First-principles data

Task: estimate the r²SCAN result for the (1 0 0) surface of MgGeTa₂Mo₂O₁₂ (Cmmm, No. 65).
Answer: r2SCAN molecular adsorption energy of H₂ -0.21 eV

Q: What does r²SCAN give for the (1 1 -1) surface of Hf₃Ca₈GeO₁₆ (P2₁/m, No. 11)?
A: The γ_surf is 1.03 J/m2.

Task: estimate the r2SCAN, without spin-orbit coupling, at 300 K result for LiBeGa4As5 (I-4).
Answer: m*_DOS,e 0.15 m_e and hole DOS mass 0.44 m_e

Q: What does r2SCAN+rVV10 give for Li₂KCs₂SiSe₂ (P-42m, No. 111)?
A: The mean atomic volume is 29.4 Å3/atom.

Task: estimate the G0W0 with spin-orbit coupling result for Be₂ZnCdTe₄ (I-4, No. 82).
Answer: theoretical band gap E_g 2.92 eV

Task: estimate the HSE06 result for TiHfSe₃S (Pm, No. 6).
Answer: mean atomic volume 25.8 Å3/atom

Task: estimate the r²SCAN result for the (0 1 0) surface of PbRb₂S₃ (C2/m, No. 12).
Answer: ionization energy 5.54 eV

Task: estimate the QSGW result for ZnLaSrSbO₆ (Pc, No. 7).
Answer: theoretical band gap E_g 5.93 eV